Calculated properties

W₆Ag [C2/m, #12], (001) face, 10.5 Å film
functional: HSE06 hybrid DFT
density of states within about 0.2 eV of the Fermi level: 0.627 states/eV per atom